Computed values

When CaIr2P2 (calcium iridium phosphide) [P3_221] (at a temperature of 300 K) is calculated with r2SCAN, the third-order force as a percentage of the second-order force for classical thermal displacements is 16, the four-phonon scattering as a percentage of all scattering of heat-carrying phonons is 3 and the Wigner coherence term as a percentage of total κ_L is 3.
When Ag4TiTe4 [I-42m] is calculated with r2SCAN+rVV10, the avg. on-site spring constant k of Ag is 61 N/m, the avg. on-site spring constant k of Ti is 154 N/m and the avg. on-site spring constant k of Te is 119 N/m.